First-principles data

We ran ωB97X-D3(BJ) on the gas-phase protolysis MgCp2 + HCOOH → Mg(HCOO)Cp + CpH and found that its length of the reacting Mg–C bond in the first reactant is 2.32 Å, its first-reactant Mayer bond order for the Mg–C bond that undergoes reaction is 1.33, its Hirshfeld charge of Mg in the first reactant is 0.49 e, its reacting H-O bond distance in reactant 2 is 0.97 Å and its Mayer bond order of the reacting H-O bond in the second reactant is 0.95.